Task: estimate the r2SCAN+rVV10 result for S substituting for O (site 1 of 3) in Cd2Mn3O8 (space group C2/m) (1 in 16) (remark: not the ground state).
Answer: net μ_spin per cell 18 μB and highest spin magnetic moment among all atomic sites 2.728 μB

Task: estimate the DFT (LDA) result for a neutral iridium-on-germanium antisite (Ir_Ge) in CuIrGeS4 (space group Imma, #74) (calculated in a cell of 28 atoms) (remark: doubtful).
Answer: net μ_spin per cell 0.001 μB and highest spin magnetic moment among all atomic sites 0.000 μB

Task: estimate the r2SCAN+D3(BJ) result for a sodium-on-tin substitution (Na_Sn) in Ca2SnO4 (calcium tin oxide) (space group Pbam, #55) (site fraction 1/4).
Answer: net μ_spin per cell 3 μB and highest spin magnetic moment among all atomic sites 0.713 μB

Q: What does DFT-r2SCAN give for a gold-on-titanium substitution (Au_Ti) in geikielite (MgTiO3) (space group R-3, #148) (site fraction 1/14)?
A: The net μ_spin per cell is 1 μB and the highest spin magnetic moment among all atomic sites is 0.423 μB.

Q: What does DFT-r2SCAN give for Ti substituting for Cu in stannite Cu2CdSnSe4 (space group I-42m) (1 in 10) (remark: doubtful: the moment doesn't fit the electron count, so bands are partly filled on this k-mesh)?
A: The net μ_spin per cell is 1.753 μB and the highest spin magnetic moment among all atomic sites is 1.349 μB.

Task: estimate the DFT-PBEsol result for N substituting for O (site 6 of 8) in HfTi2GeO8 (space group Pmm2) (1 in 32).
Answer: net μ_spin per cell 1 μB and highest spin magnetic moment among all atomic sites 0.662 μB

Q: What does PBEsol+SOC give for Ba substituting for Cs (site 2 of 2) in CsFeF4 (space group P4/nmm) (1 in 4) (remark: not the ground state)?
A: The net μ_spin per cell is 18.99 μB, the highest spin magnetic moment among all atomic sites is 4.063 μB and the highest atom-resolved orbital moment m_L in absolute value is 0.049 μB.

Q: What does DFT-PBEsol give for a vanadium-on-calcium substitution in titanite-type CaGe2O5 (space group C2/c, #15) (site fraction 1/4)?
A: The net μ_spin per cell is 2.926 μB and the highest spin magnetic moment among all atomic sites is 2.193 μB.

Q: What does optB86b-vdW give for Pt substituting for B in CuBS2 (space group I-42d) (1 in 8)?
A: The net μ_spin per cell is 0.918 μB and the highest spin magnetic moment among all atomic sites is 0.263 μB.

Task: estimate the r2SCAN+rVV10 result for Sn substituting for Ir in CsBaIrH6 (space group F-43m) (1 in 8).
Answer: net μ_spin per cell 1 μB and highest spin magnetic moment among all atomic sites 0.021 μB

Task: estimate the DFT-PBEsol result for a tantalum-on-lutetium substitution (Ta_Lu) in zircon-type LuVO4 (space group I41/amd, #141) (site fraction 1/6) (remark: doubtful: the moment doesn't fit the electron count, so bands are partly filled on this k-mesh).
Answer: net μ_spin per cell 1.185 μB and highest spin magnetic moment among all atomic sites 0.262 μB

Q: What does PBEsol+SOC give for a cobalt-on-rhodium substitution (Co_Rh) (6-fold site) in Yb4Rh7Sb6 (ytterbium rhodium antimonide) (space group Im-3m, #229) (site fraction 1/14) (remark: doubtful; 4f moments left out)?
A: The net μ_spin per cell is 1.524 μB.